Formula, Space group, Case, experiment, Theory, Result
CuWO3, Cm, -, -, DFT-r2SCAN, volumetric mass density 7.27 g cm⁻³; energy relative to competing phases 42 meV per atom; atomisation energy per atom 5.88 eV atom⁻¹; total density of states (TDOS) at E_F 0.08 per eV per atom
MgAgBi, Pnma, -, -, r²SCAN+rVV10, volumetric mass density 8.01 g cm⁻³; energy relative to competing phases 69 meV per atom; atomisation energy per atom 2.60 eV atom⁻¹; total density of states (TDOS) at E_F 0.15 per eV per atom
mercury beryllium selenide (HgBeSe2), "Pna2_1, #33", -, -, r²SCAN+rVV10, volumetric mass density 6.91 g cm⁻³; energy relative to competing phases 32 meV per atom; atomisation energy per atom 3.07 eV atom⁻¹
Ba2Bi2OSe4, P21/m, -, -, DFT-r2SCAN, volumetric mass density 6.14 g cm⁻³; energy relative to competing phases 52 meV per atom; atomisation energy per atom 3.87 eV atom⁻¹
Mg2SiO4, "Pbam, #55", -, Mg2SiO4 (Pnma): density 3.2 g/cm³ (theoretical density), DFT-r2SCAN, volumetric mass density 3.80 g cm⁻³; energy relative to competing phases 171 meV per atom; atomisation energy per atom 5.69 eV atom⁻¹
ErYO2(SeO4), "Cc, #9", -, -, r²SCAN+rVV10, volumetric mass density 6.62 g cm⁻³; energy relative to competing phases 0 meV per atom
cobalt platinum oxide (Co3Pt2O7), "P3, #143", -, -, DFT-r2SCAN, volumetric mass density 9.58 g cm⁻³; energy relative to competing phases 94 meV per atom; atomisation energy per atom 4.76 eV atom⁻¹; total density of states (TDOS) at E_F 0.28 per eV per atom
SbTe3, "R-3m, #166", -, -, r²SCAN+rVV10, volumetric mass density 6.35 g cm⁻³; energy relative to competing phases 26 meV per atom; atomisation energy per atom 2.63 eV atom⁻¹
TeO, "P2_12_12_1, #19", -, TeO (amorphous): density 5.68 g/cm³, r²SCAN+rVV10, volumetric mass density 6.53 g cm⁻³; energy relative to competing phases 227 meV per atom; atomisation energy per atom 3.29 eV atom⁻¹
zirconium nitride (ZrN), "Immm, #71", ISPIN = 1, "ZrN (NaCl type, Fm-3m): cohesive energy 7.25 eV per atom; ZrN (rocksalt, Fm-3m): density 7.3 g/cm³ (X-ray density)", DFT-r2SCAN, volumetric mass density 6.90 g cm⁻³; atomisation energy per atom 6.75 eV atom⁻¹; total density of states (TDOS) at E_F 0.437 per eV per atom
yttrium molybdenum oxide (YMo3O6), "Ia-3, #206", -, -, r²SCAN+U, volumetric mass density 6.02 g cm⁻³; energy relative to competing phases 127 meV per atom
mercury rhenium oxide (HgReO3), "P4mm, #99", -, -, r²SCAN+rVV10, volumetric mass density 9.35 g cm⁻³; energy relative to competing phases 85 meV per atom; atomisation energy per atom 4.79 eV atom⁻¹; total density of states (TDOS) at E_F 0.21 per eV per atom